Calculations on tetragonal Bi2Ca5O2 (space group #123) with PBEsol yield an atomic volume of 23.5 Å^3/atom.